Computed values

Cd4ZnS4Te (R3m, no. 160) / Stillinger-Weber (force field) / elastic tensor component C44: 30.75 GPa / ν (Hill average): 0.281 / polycrystalline longitudinal sound velocity: 4.762 km/s / transverse acoustic velocity v_T in polycrystalline form: 2.628 km/s / Debye temperature Θ_D from the average sound velocity: 297.2 K
magnesium orthosilicate (P-3m1, no. 164) / DFT (PBEsol) / elastic tensor component C44: 78.05 GPa / ν (Hill average): 0.258 / polycrystalline longitudinal sound velocity: 8.139 km/s / transverse acoustic velocity v_T in polycrystalline form: 4.647 km/s / Debye temperature Θ_D from the average sound velocity: 702.5 K [experiment: Mg2SiO4 (forsterite, Pnma): longitudinal speed of sound 8.57 km/s, transverse speed of sound 5 km/s (298 K, isotropic average from elastic moduli), Debye temperature 759 K; Mg2SiO4 (olivine, Pnma): Poisson's ratio 0.24 (single crystal, 298 K, Hill average from single-crystal elastic constants, ultrasonic pulse)]
KLiTe (P4/nmm) / DFT (r2SCAN) / elastic tensor component C44: 10.67 GPa / ν (Hill average): 0.247 / polycrystalline longitudinal sound velocity: 3.452 km/s / transverse acoustic velocity v_T in polycrystalline form: 2.001 km/s / Debye temperature Θ_D from the average sound velocity: 212.7 K
Hf6NiGa2 (P-62m, no. 189) / PET-OMat-S (machine-learned potential) / elastic tensor component C44: 71.03 GPa / ν (Hill average): 0.307
RbNaMg2Bi2 (P4mm, no. 99) / PET-MAD-S 1.6 (machine-learned potential) / elastic tensor component C44: 7.23 GPa / ν (Hill average): 0.221 / polycrystalline longitudinal sound velocity: 2.514 km/s / transverse acoustic velocity v_T in polycrystalline form: 1.504 km/s / Debye temperature Θ_D from the average sound velocity: 153.5 K
Co2PtNiCu4 (P3m1, no. 156) / MACE-MPA-0 (machine-learned potential) / elastic tensor component C44: 44.15 GPa / ν (Hill average): 0.333 / polycrystalline longitudinal sound velocity: 4.784 km/s / transverse acoustic velocity v_T in polycrystalline form: 2.396 km/s / Debye temperature Θ_D from the average sound velocity: 346.9 K
Sc5As4S (I4/m) / PET-OMat-S (machine-learned potential) / elastic tensor component C44: 41.11 GPa / ν (Hill average): 0.239 / polycrystalline longitudinal sound velocity: 5.891 km/s / transverse acoustic velocity v_T in polycrystalline form: 3.449 km/s / Debye temperature Θ_D from the average sound velocity: 418.6 K
HfWSi2C4 (P3m1, no. 156) / PET-MAD-S 1.6 (machine-learned potential) (remark: doubtful: the cell is unstable against strain in DFT) / elastic tensor component C44: 49.79 GPa / ν (Hill average): 0.310 / polycrystalline longitudinal sound velocity: 6.303 km/s / transverse acoustic velocity v_T in polycrystalline form: 3.307 km/s / Debye temperature Θ_D from the average sound velocity: 477.5 K
Ga2Al3PAs4 (R3m, no. 160) / PET-MAD-S 1.6 (machine-learned potential) / elastic tensor component C44: 36.44 GPa / ν (Hill average): 0.249 / estimated Vickers hardness (empirical correlation): 6.250 GPa / polycrystalline longitudinal sound velocity: 5.500 km/s / transverse acoustic velocity v_T in polycrystalline form: 3.181 km/s / Debye temperature Θ_D from the average sound velocity: 373.1 K
Mg3Se2Te (Cm, no. 8) / SevenNet-0 (machine-learned potential) / elastic tensor component C44: 12.83 GPa / ν (Hill average): 0.327 / polycrystalline longitudinal sound velocity: 4.235 km/s / transverse acoustic velocity v_T in polycrystalline form: 2.148 km/s / Debye temperature Θ_D from the average sound velocity: 232.7 K
BaNi2Ge (R-3m) / MACE-MPA-0 (machine-learned potential) / elastic tensor component C44: 5.77 GPa / ν (Hill average): 0.336 / polycrystalline longitudinal sound velocity: 3.587 km/s / transverse acoustic velocity v_T in polycrystalline form: 1.783 km/s / Debye temperature Θ_D from the average sound velocity: 215.0 K
Ir3Co4Pt (P4mm) / PET-OMat-S (machine-learned potential) / elastic tensor component C44: 150.5 GPa / ν (Hill average): 0.276 / polycrystalline longitudinal sound velocity: 4.892 km/s / transverse acoustic velocity v_T in polycrystalline form: 2.722 km/s / Debye temperature Θ_D from the average sound velocity: 384.9 K